Task: estimate the DD-RSH-CAM result for a Co dopant on a Mo site in hexagonal MoTe2 (remark: this charge state isn't settled).
Answer: distance between Co and its nearest neighbor Te in the -2 charge state 2.71 Å and cobalt displacement from the lattice site in the -2 charge state 0.05 Å